[TPSS] Co4SiGe3 in R3 (remark: doubtful: it includes the strain energy of another functional's geometry): E_f = -0.4 eV atom⁻¹
[PBE] HfTaN₂ in P4/mmm: E_f = -1.3 eV atom⁻¹
[PBE] ZnSnSi₂O₇ in C2: E_f = -2.2 eV atom⁻¹
[SevenNet-l3i5 (machine-learned potential)] MgZn₂O₃ in Cm: E_f = -1.8 eV atom⁻¹
[PET-OMat-S (machine-learned potential)] MoSSe in P-6m2 (remark: doubtful: it includes the strain energy of another functional's geometry): E_f = -0.8 eV atom⁻¹
[PBE] D019 Fe₃Sn, ferromagnetic configuration: E_f = 0.0 eV atom⁻¹
[PBEsol] Sr₂HfMnO₆ in P4/mmm (remark: not the ground state; doubtful: it includes the strain energy of another functional's geometry): E_f = -3.0 eV atom⁻¹
[SevenNet-0 (machine-learned potential)] Ce2GdO3 in P-3m1: E_f = -2.9 eV atom⁻¹
[PET-OMat-S (machine-learned potential)] In₂PSb in R3m: E_f = -0.1 eV atom⁻¹
[PET-OMat-S (machine-learned potential)] ScAl2N3 in Cm: E_f = -1.5 eV atom⁻¹
[PBEsol] MnNiF₄ in Cmmm: E_f = -2.0 eV atom⁻¹
[rVV10] HfZr₃CN₃ in Amm2 (remark: doubtful: it includes the strain energy of another functional's geometry): E_f = -1.6 eV atom⁻¹
[PBE+D3(BJ)] CuMgSe₂ in P-6m2: E_f = -0.4 eV atom⁻¹
[PBE] Zr₃TiNb₂N₆ in Pm: E_f = -1.5 eV atom⁻¹
[PET-OMat-S (machine-learned potential)] ScTaInC in P-6m2: E_f = -0.6 eV atom⁻¹
[SevenNet-0 (machine-learned potential)] LaHfNO2 in Pmma: E_f = -2.8 eV atom⁻¹
[optB88-vdW] AuInClBr in Amm2: E_f = -0.6 eV atom⁻¹
[LDA] CrMoO₆ in P42₁2: E_f = -1.9 eV atom⁻¹
[PBE] ZrWSi₄ in C2/m: E_f = -0.3 eV atom⁻¹
[PBE] LuIn₂GaO₆ in R3 (remark: doubtful): E_f = -2.1 eV atom⁻¹
[PBE] ZrTaTi₂Si₄ in Pmmm (remark: doubtful: it includes the strain energy of another functional's geometry): E_f = -0.5 eV atom⁻¹
[PBE] Ti₂NbAl₅ in Pmm2 (remark: doubtful: it includes the strain energy of another functional's geometry): E_f = -0.4 eV atom⁻¹
[MACE-MPA-0 (machine-learned potential)] MgGa2Sb2 in R-3m: E_f = -0.2 eV atom⁻¹
[PBE] Ge₇C in P-43m: E_f = 0.3 eV atom⁻¹